DFT results

aqueous [InF3(OH)(H2O)2]⁻ ion, singlet state, octahedral geometry
functional: ωB97M-V/SMD//B3LYP-D4 with 12 explicit outer waters
total intrinsic atomic orbital (IAO) charge on the outer waters: -0.11 e